First-principles data

Within r2SCAN meta-GGA, the point defect Sr_Pb in β-PbO2 (1 in every 8 substituted) is found to have a lattice constant a of 4.999 Å, a lattice constant c of 3.519 Å, a mean distance from the doped site to its 6 nearest neighbours of 2.409 Å and a change in volume per atom of 3.915 %. The point defect F_O in YAsO (#8) (1 in every 10 substituted) was studied in HSE06 hybrid DFT (remark: doubtful: it includes the strain energy of another functional's geometry), where its substitution energy equals -0.01 eV. NaHF2 (#58) was studied in BLYP, where its calculated smallest direct gap equals 7.210 eV. The (0 1 0) surface plane of Cr3C (#62) (6.6 Å slab) was studied in DFT (PBEsol), where its surface energy equals 3.75 J/m². Within SOGGA11, the neutral point defect H_i in Zr4N3 (#12) (zirconium-rich, 42 atoms/cell) (remark: doubtful: it includes the strain energy of another functional's geometry) is found to have a formation energy of -0.42 eV. The point defect C_O in Mg2GeO4 (#227) (1 in every 32 substituted) was studied in DD-r2SCANH, where its calculated widest gap near the Fermi level equals 5.848 eV, its calculated gap between filled and empty levels equals 5.848 eV, its net spin moment of the cell equals 2 μB and its largest spin moment on one atom equals 0.880 μB. Measurements on Mg2GeO4 (spinel, Fd-3m) find an optical gap of 5.1 eV (film, spectroscopic ellipsometry). The point defect Sn_As (site 2 of 2) in ordered InAs0.75Sb0.25 (#25) (1 in every 12 substituted) was studied in HSE06 hybrid DFT, where its calculated gap between filled and empty levels equals 0.000 eV. The point defect Pt_Pd (next to 2 Bi, 2 Mn and 8 Pd) in MnPd6Bi (#123) (1 in every 24 substituted) was studied in r2SCAN meta-GGA, where its substitution energy equals 0.01 eV. The (0 0 1) surface plane of Mg4PdBi (#15) (10.5 Å slab) was studied in r2SCAN meta-GGA, where its calculated band gap equals 0.00 eV. The neutral point defect Ge_Si (site 1 of 6) in SnSi3C2Ge2 (#156) (simulation box of 48 atoms) was studied in GFN1-xTB (tight binding), where its density of states within about 0.4 eV of the Fermi level equals 0.097 states/eV per atom. Within r2SCAN meta-GGA, F substituting for O in CaMn7O12 (Im-3) (8.33% F) (remark: not the ground state) is found to have a lattice constant a of 7.430 Å, a mean distance from the doped site to its 3 nearest neighbours of 2.044 Å and a change in volume per atom of 2.935 %. A neutral In vacancy in Ag2In2GeO6 (C2/m) (33-atom cell, from the pure elements) was studied in MACE-MPA-0 (machine-learned potential), where its formation energy equals 6.09 eV.